Simulation summary

Q: What does EAM (force field) give for Mo6PtAl [P-4m2] (+3% uniaxial strain along [100])?
A: The energy relative to the unstrained structure is 14.48 meV atom⁻¹ and the σ_uniaxial (tensile > 0) is 9.484 GPa.

Q: What does MACE-MPA-0 (machine-learned potential) give for FeRu [P4/nmm, #129] (+1.5% biaxial strain parallel to (001))?
A: The energy relative to the unstrained structure is 4.233 meV atom⁻¹ and the mean biaxial stress (tension positive) is 3.490 GPa.

Q: What does PBEsol give for In6AsSb5 [P3m1] (+3% biaxial strain in the (0001) plane, other dimensions held)?
A: The energy relative to the unstrained structure is 18.40 meV atom⁻¹ and the mean biaxial stress (tension positive) is 2.727 GPa.

Task: estimate the PBEsol+D3(BJ) result for boron thiophosphate [I222, #23] (+3.6% biaxial strain parallel to (001)).
Answer: energy relative to the unstrained structure 13.63 meV atom⁻¹ and mean biaxial stress (tension positive) 3.355 GPa

Q: What does MACE-MPA-0+D3(BJ) (machine-learned potential) give for HfGe2SiO8 [Cmmm] (+2.4% uniaxial strain along [010])?
A: The energy relative to the unstrained structure is 7.819 meV atom⁻¹ and the σ_uniaxial (tensile > 0) is 10.23 GPa.

Q: What does optB88-vdW give for NaLiCrO4 [Cmcm] (+2.25% shear strain between [001] and [100])?
A: The energy relative to the unstrained structure is 0.593 meV atom⁻¹ and the shear stress τ is 0.664 GPa.

Q: What does Stillinger-Weber (force field) give for 24R-zinc sulfide [R3m, #160] (+3% biaxial strain in (11-20), no Poisson relaxation)?
A: The energy relative to the unstrained structure is 16.70 meV atom⁻¹ and the mean biaxial stress (tension positive) is 4.360 GPa.

Q: What does SevenNet-0 (machine-learned potential) give for Ta2GaAl [Pmmm] (-2.25% biaxial strain in the (001) plane) (remark: doubtful: it relaxed to a cell whose proportions differ from the given one's by over 8%)?
A: The energy relative to the unstrained structure is 4.100 meV atom⁻¹ and the mean biaxial stress (tension positive) is -1.347 GPa.